Computed values

Crystal  Symmetry  Case  Functional  Remark  Result
α-quartz silicon(IV) oxide  P3221  Ga_Si-S_O pair, defect charge +2, C1 point symmetry  PBEsol at r2SCAN's lattice  -  S–O bond length at the defect 1.608 angstrom
arsenic vacancy (V_As) close to the interface of gallium-terminated GaAs(001) with Al2O3  -  4.7 Å deep in GaAs, measured from interface 1 (upper cation-terminated (001) face of GaAs against Al2O3), 4 Ga neighbours  TASK  one site in one model; one charge is only metastable; a nearby site is lower; a lower state of another sort isn't counted; the same calculation in HSE06 missed its lab check  (+3/+2) charge transition level above the VBM of GaAs -0.20 eV; (+3/+1) charge transition level above the VBM of GaAs -0.43 eV
hydroxyl-terminated hexagonal La2O3(0001) with a surface OH density of 10.0 nm⁻²  -  reaction O-H* + O-La(C5H5)2* → (O)2La(C5H5)* + CpH (later ligand exchange; following O-H* + LaCp3 → O-La(C5H5)2* + CpH; the grafted La is bonded to one O and two OH of the surface), surface supercell of 1.20 nm²  ωB97M-V//r2SCAN+rVV10  r2SCAN+rVV10 missed its lab check on barriers  activation barrier 1.36 eV; Eb,rev referenced to the adsorbed products 0.14 eV; overall barrier height, largest energy difference between any state and a later, higher one, counting desorption 2.00 eV
SrTiO3-based perovskite alloy with 2 Ba on the Sr sublattice and 2 Zr on the Ti sublattice per 8 formula units  -  one special quasirandom structure, stress-free, SG Cc, pseudocubic axes a ≤ b ≤ c, single domain, 0 K, clamped  DFT-LDA  the same calculation in r2SCAN+rVV10 missed its lab check; the cell is polar, so this may be a frozen ferroelectric's response; omits the quantum motion that keeps real SrTiO3 non-polar  smallest principal static dielectric constant εs,min 52.8; intermediate principal value of the static permittivity tensor 95.0; maximum principal static relative permittivity 101